compound; space group; case; theory; result
W; Im-3m, no. 229; -1% uniaxial deformation along [110]; HSEsol; "DOS near EF (about ±0.2 eV) 0.291 states/eV per atom; Fermi-surface average of vF 10.16 10⁵ m/s"
Mn6NiBi2; P-62m; -3% biaxial strain in the (10-10) plane, other dimensions held; HSE06; "DOS near EF (about ±0.2 eV) 0.181 states/eV per atom; largest single-site spin moment (m_max) 4.435 μ_B; strain energy 14.69 meV per atom; average in-plane normal stress (+ tensile, − compressive) -4.191 GPa"